{"formula": "theta-Al2O3", "sg": "C2/m", "case": "F on O's site next to a vacancy of O, charge 0, spin 1/2, on the O site with 3 Al at a mean 1.83 Å and the O site with 3 Al at a mean 1.79 Å, about C1 symmetry, nucleus: Al with 5 O at 1.88 to 2.04 Å, 2.84 Å from the atom with the most spin", "xc": "HSE", "²⁷Al C_Q [MHz]": -5.01, "nuclear quadrupole coupling asymmetry η": 0.80, "Voronoi spin population of the atom [electrons]": 0.245, "l = 0 projected spin population in the atom's PAW sphere [electrons]": 0.061, "p contribution to the site's PAW-sphere spin magnetisation [electrons]": 0.049, "d-projected spin magnetization within the atom's PAW sphere [electrons]": 0.010}
{"formula": "product-side complex in the gas-phase protolytic ligand exchange RuHCl(CO)3 + H2 → RuH2(CO)3 + HCl", "case": "in the singlet electronic state", "xc": "ωB97X-D3(BJ)", "molar entropy at 298 K and 1 bar referenced to the isolated reactants [J/(mol K)]": -106.4, "Hirshfeld partial charge summed over the first reactant's atoms [e]": -0.03}